Within HSE06 on r²SCAN geometries, an In atom (bonded to 5 O; 3.60 Å from the defect) at an O vacancy (charge +2; the missing O was bonded to 1 In, 1 Ga and 2 Zn; nearest metals In at 2.4 Å, Zn at 2.4 Å, Ga at 2.6 Å, Zn at 3.0 Å and Zn at 3.2 Å) in melt-quenched amorphous InGaZnO$_{4}$ (quench rate 270 K/ps) (remark: such values missed their lab check, which had only other elements; a learned potential made the glass; the sign means little, as η is near 1) is found to have a QCC C_Q for In-115 of 218 MHz. An In atom (bonded to 5 O at 2.06 to 2.21 Å) in amorphous oxide with a metal composition of In:Ga:Zn = 3:1:1 (defect-free, quenched sample 4) was studied in HSE06 on r²SCAN geometries (remark: such values missed their lab check, which had only other elements; a learned potential made the glass), where its QCC C_Q for In-115 equals 224 MHz.